DFT results

rhombohedral Al3InPSb3 [R3m], -3% uniaxial strain along [11-20] by PBEsol -> cell volume per atom 27.7 Å^3/atom
trigonal TiMoSiC3 [P3m1] by PBEsol -> cell volume per atom 11.9 Å^3/atom
rhombohedral PtTa3Hf2 [R-3m] by PET-OMAD-S (machine-learned potential) -> cell volume per atom 18.7 Å^3/atom
rhombohedral Cu2STe [R3m] by r²SCAN -> cell volume per atom 20.7 Å^3/atom